Relaxed structures from a DFT study of Si substituting for Co at the coincidence interface of B20 CoSi(001) with Ti(0001)

They can include metastable forms and reference structures, such as a clean host or a free molecule. Learned potentials proposed many of the starting structures, and made any amorphous part.

A slab (Co71Si73Ti60, net moment 17.2 μB), relaxed in r2SCAN with the first 39 atoms held:
204
Lattice="8.7644 0 0 -4.3822 13.1466 0 0 0 33.56" pbc="T T F"
Ti 4.428 11.947 12.849
Ti 0.111 4.222 12.916
Ti 4.551 6.603 12.919
Ti 4.497 1.356 13.08
Ti 0.084 9.249 13.068
Ti 2.911 4.484 13.382
Ti -1.334 6.698 13.352
Ti -2.708 9.281 13.414
Ti 7.466 1.507 13.534
Ti 1.796 1.921 13.504
Ti 6.134 4.07 13.548
Ti 3.014 9.566 13.54
Ti 1.827 7.018 13.574
Ti 1.752 12.111 13.559
Ti -1.797 12.254 13.624
Si -0.18 3.221 15.232
Si 4.22 3.202 15.201
Co 0.727 5.451 15.152
Co 5.112 5.558 15.16
Si 4.209 7.787 15.181
Co 0.829 9.996 15.248
Co 0.681 0.978 15.3
Co 5.21 1.097 15.277
Si -0.12 7.792 15.267
Co 5.079 10.062 15.31
Si 4.046 12.08 15.295
Si -0.081 12.095 15.434
Si 2.914 1.052 15.899
Si -1.48 5.448 15.858
Si 2.891 5.506 15.888
Si -1.456 9.915 15.897
Co 2.01 3.299 16.046
Co -2.36 7.752 16.024
Co 6.377 3.297 16.123
Co 2.012 7.764 16.122
Si 7.277 1.048 16.164
Si 2.903 9.891 16.159
Co -2.349 12.098 16.213
Co 1.991 12.1 16.318
Si 2.846 4.546 5.346
Ti 1.257 2.9 6.41
Ti 5.468 5.542 6.409
Ti 5.696 0.411 6.546
Ti 4.404 2.865 6.453
Ti 0.296 5.513 6.466
Ti 0.014 0.306 6.563
Ti 4.551 8.247 6.566
Ti 1.304 8.329 6.563
Ti 0.045 10.871 6.591
Ti -3.06 10.985 6.564
Ti 2.98 0.505 6.865
Ti 7.309 3.287 6.863
Ti -1.389 8.487 6.877
Ti 2.972 11.082 6.913
Ti 2.955 6.187 7.156
Ti 2.874 3.821 8.504
Ti -1.514 6.323 8.498
Ti 7.287 1.186 8.637
Ti 1.274 1.519 8.739
Ti 5.57 4.159 8.746
Ti 2.909 9.009 8.653
Ti -1.477 11.707 8.712
Ti 1.098 6.853 8.817
Ti -3.118 9.464 8.761
Ti 1.234 12.067 8.779
Ti 4.553 1.548 9.039
Ti 0.198 4.188 9.005
Ti 4.689 6.866 9.093
Ti 0.183 9.498 9.096
Ti 4.56 12.073 9.073
Ti 2.831 5.678 10.787
Ti 7.193 3.001 10.903
Ti -1.586 8.232 10.87
Ti 2.749 10.905 10.901
Ti 2.802 0.408 11.005
Ti 6.258 0.419 11.148
Ti 1.851 3.097 11.054
Ti 6.284 5.592 11.082
Ti 0.171 0.901 11.174
Ti 4.488 3.495 11.215
Ti 0.202 6.156 11.155
Ti 1.855 8.33 11.162
Ti 4.487 8.773 11.202
Ti -2.532 10.922 11.155
Ti 0.099 11.422 11.292
Co 4.209 6.795 17.339
Co -0.154 2.4 17.425
Co 4.192 2.366 17.384
Si 0.703 4.635 17.389
Si 5.065 4.64 17.401
Co -0.187 6.769 17.355
Si 5.097 9.034 17.445
Si 0.698 0.236 17.531
Si 5.06 0.257 17.55
Si 0.689 9.017 17.478
Co -0.199 11.127 17.489
Co 4.214 11.191 17.509
Si 2.066 2.444 18.24
Si 2.068 6.809 18.226
Si 6.439 6.814 18.187
Si 6.437 2.443 18.281
Co -1.435 4.571 18.284
Co 2.941 4.584 18.272
Co -1.448 8.949 18.324
Co 2.948 8.953 18.349
Si -2.322 11.182 18.32
Co 2.941 0.195 18.368
Co 7.321 0.206 18.409
Si 2.07 11.192 18.374
Co 0.749 1.138 19.633
Co 5.109 1.135 19.642
Si -0.129 3.275 19.649
Si 4.243 3.274 19.638
Co 0.739 5.498 19.562
Co 5.125 5.503 19.557
Si -0.133 7.626 19.632
Si 4.264 7.631 19.635
Co 0.735 9.863 19.637
Co 5.122 9.867 19.633
Si -0.137 12.021 19.707
Si 4.259 12.028 19.714
Si -1.5 5.455 20.435
Si 2.886 5.453 20.434
Si 2.874 1.078 20.497
Si 7.258 1.08 20.511
Co 2.016 3.321 20.509
Co 6.39 3.316 20.515
Co -2.369 7.68 20.502
Co 2.01 7.679 20.506
Si -1.497 9.818 20.485
Si 2.888 9.82 20.499
Co -2.369 12.072 20.554
Co 2.008 12.075 20.57
Co -0.18 2.401 21.801
Co 4.197 2.402 21.801
Si 0.692 4.636 21.829
Si 5.071 4.633 21.83
Co -0.181 6.767 21.787
Co 4.204 6.763 21.783
Co -0.183 11.144 21.829
Co 4.195 11.152 21.837
Si 0.685 0.251 21.876
Si 5.062 0.253 21.876
Si 0.695 9 21.862
Si 5.08 9.003 21.856
Si 2.067 6.812 22.643
Si 6.446 6.819 22.645
Co 2.925 0.201 22.738
Co 7.306 0.206 22.747
Si 2.056 2.441 22.661
Si 6.441 2.444 22.667
Co -1.449 4.587 22.699
Co 2.931 4.58 22.705
Co -1.452 8.964 22.73
Co 2.933 8.958 22.719
Si -2.322 11.203 22.684
Si 2.061 11.205 22.696
Co 0.741 1.133 24.009
Co 5.115 1.128 24.011
Co 0.755 5.507 23.979
Co 5.135 5.51 23.978
Co 0.76 9.89 24.016
Co 5.138 9.892 24.004
Si -0.139 3.275 24.056
Si 4.236 3.267 24.064
Si -0.13 7.648 24.053
Si 4.252 7.64 24.051
Si -0.145 12.019 24.076
Si 4.233 12.042 24.108
Si 2.855 1.065 24.896
Si 7.234 1.062 24.922
Co 1.996 3.284 24.889
Co 6.372 3.319 24.866
Si 2.884 5.434 24.864
Si -1.5 5.458 24.852
Co -2.383 7.678 24.877
Co 2.006 7.655 24.867
Si -1.494 9.828 24.894
Si 2.904 9.809 24.86
Co -2.381 12.04 24.919
Co 1.994 12.09 24.956
Co -0.194 2.345 26.159
Co 4.252 2.355 26.2
Co -0.133 6.738 26.15
Co 4.25 6.729 26.151
Co -0.138 11.137 26.217
Co 4.221 11.133 26.197
Si 5.031 0.219 26.305
Si 0.639 0.207 26.403
Si 0.745 4.596 26.421
Si 5.13 4.613 26.448
Si 0.724 8.931 26.412
Si 5.125 8.964 26.45
Co 2.858 0.158 27.03
Si 6.47 2.492 27.044
Co 2.925 4.527 26.994
Co -1.431 4.587 26.987
Si 2.103 6.722 27.024
Si 6.483 6.758 27.036
Co -1.457 8.915 27.01
Co 2.935 8.87 26.951
Si 2.067 10.962 26.983
Si 2.056 2.37 27.063
Si -2.312 11.105 27.078
